Computed values

We ran r²SCAN on the (010) surface of LiMnF4 [P21/c] (4.6 Å film) and found that its net magnetization is 0.67 μB/atom.

We ran MACE-MPA-0 (machine-learned potential) on ScIn2N3 [P-3m1] and found that its shear modulus (VRH average) is 94.05 GPa, its E_VRH is 236.6 GPa, its C11 is 311.1 GPa, its C12 is 106.6 GPa, its C13 is 77.60 GPa and its C33 is 319.3 GPa.

When orthorhombic MnCo [Pmma, #51] is calculated with r²SCAN, the electronic density of states near the Fermi level (within about 0.4 eV) is 1.004 states/eV per atom.

We ran GW (G₀W₀@PBEsol) on cubic CaTiF6(001) surface [Fm-3m, #225] (12.3 Å film) and found that its calculated electronic band gap is 10.00 eV.

When a neutral Sb(Sc) center in orthorhombic Sc2CrSbO8 [Cmmm, #65] (24-atom cell) is calculated with r²SCAN, the average outward displacement of the defect's nearest neighbors is -0.098 Å and the maximum host-atom displacement is 0.160 Å.

When a 2D form of monoclinic Ta2W3S10 [Cm, #8] (2 layers) is calculated with r²SCAN-L, the electronic density of states near the Fermi level (within about 0.2 eV) is 0.321 states/eV per atom.

We ran r²SCAN on a neutral v(C) center in tetragonal LaCoC [P42/mmc, #131] (24-atom cell, from the pure elements) and found that its formation enthalpy is 0.96 eV.

We ran TM on a Hg(Al) center in tetragonal SrGaAlS4 [P4/nbm, #125] (1 in 4) (remark: doubtful: it includes the strain energy of another functional's geometry) and found that its substitutional energy is 4.30 eV.

We ran r²SCAN on a neutral Ir vacancy in Ba2IrAgN [P4/mmm] (30-atom cell) and found that its electronic density of states near the Fermi level (within about 0.4 eV) is 0.460 states/eV per atom.

We ran HSE on monoclinic MnS2 [Pm, #6] and found that its electronic density of states near the Fermi level (within about 0.4 eV) is 0.057 states/eV per atom and its largest on-site spin moment is 3.240 μ_B. When MnS2 (Pa-3) is measured, the ordered moment is 5 μB (for Mn, 4.2 K).

When cubic PtCu2Al(110) surface [F-43m, #216] (6.3 Å film) is calculated with SOGGA (remark: doubtful: it includes the strain energy of another functional's geometry), the surface energy per unit area is 1.78 J/m².

We ran DFT-LDA on orthorhombic Ga2AlP2Sb(100) surface [Imm2, #44] (8.0 Å film) (remark: doubtful: it includes the strain energy of another functional's geometry) and found that its surface energy per unit area is 0.79 J/m².

When Cu3BiS4 [Pmn21] is calculated with r²SCAN, the cell length a is 7.643 Å, the b is 6.566 Å and the unit-cell edge length c is 6.429 Å.

We ran MS-PBEl on monoclinic In6NSb2PAs2 [Cm, #8] and found that its calculated electronic band gap is 0.00 eV.

When rhombohedral MgTiN2(10-10) surface [R-3m, #166] (6.1 Å film) is calculated with GGA-PBEsol, the work function Φ is 4.23 eV.

We ran HSEsol on the (110) surface of Al2CO [I-42d] (6.2 Å film) and found that its VBM depth below vacuum is 5.83 eV.

When tetragonal AgCd2AlS4 [I-42m, #121] is calculated with DFT-LDA, the bulk modulus K is 74 GPa.

We ran GGA-PBEsol on monoclinic Y2PdGe(010) surface [P21/m, #11] (12.8 Å film) and found that its electronic density of states near the Fermi level (within about 0.2 eV) is 0.480 states/eV per atom.

We ran GGA-PBEsol on ZrIrSi [Pnma] and found that its cell volume per atom is 15.8 A^3/atom.

We ran HSE on the (001) surface of MnCO3 [P2/c] (11.6 Å film) (remark: not the ground state) and found that its calculated electronic band gap is 4.64 eV.

We ran GGA-PBEsol on tetragonal Co8Sn [I4/mmm, #139] and found that its S-wave velocity of the polycrystalline material is 3.099 km/s and its ΘD (elastic) is 459.5 K.

We ran DFT-LDA on orthorhombic Ag3PSe4 [Pmn21, #31] (remark: doubtful: it includes the strain energy of another functional's geometry) and found that its E_form is -0.02 eV per atom.

We ran r²SCAN on a neutral v(H) center in trigonal LiAcSbH [P3m1, #156] (32-atom cell, from the pure elements) and found that its formation enthalpy is 1.01 eV.

When cubic ZrAg2In(110) surface [Fm-3m, #225] (7.1 Å film) is calculated with r²SCAN, the electronic density of states near the Fermi level (within about 0.2 eV) is 0.640 states/eV per atom.

When rhombohedral RbBrF2(11-20) surface [R-3m, #166] (9.1 Å film) is calculated with GGA-PBEsol, the electron affinity χ is 3.18 eV.

When a neutral v(Zr) center in tetragonal ZrTaNb2 [P4/mmm, #123] (32-atom cell) is calculated with r²SCAN+D3(BJ), the electronic density of states near the Fermi level (within about 0.4 eV) is 1.260 states/eV per atom.

We ran GGA-PBEsol on an As(O) center (site 5 of 5) in monoclinic Y2O3 (1 in 18) and found that its substitutional energy is 7.53 eV.

We ran rMGGAC on monoclinic AgIBr2(100) surface [C2/m, #12] (7.4 Å film) and found that its VBM depth below vacuum is 6.13 eV.

We ran HSE on tetragonal ScZr8(001) surface [I4/mmm, #139] (8.8 Å film) and found that its calculated electronic band gap is 0.00 eV.

We ran HSE12 on tetragonal MnNi2Al3(110) surface [P4/mmm, #123] (7.9 Å film) and found that its electronic density of states near the Fermi level (within about 0.2 eV) is 0.209 states/eV per atom, its degree of spin polarisation around EF is -5.31 % and its largest on-site spin moment is 4.008 μ_B.

When a neutral v(Au) center (12-fold site) in tetragonal MgAu6 [P4/mmm, #123] (28-atom cell) is calculated with WC, the electronic density of states near the Fermi level (within about 0.4 eV) is 0.286 states/eV per atom.

We ran r²SCAN on the (110) surface of chalcopyrite AgInSe2 [I-42d] (8.6 Å film) and found that its surface energy per unit area is 0.35 J/m².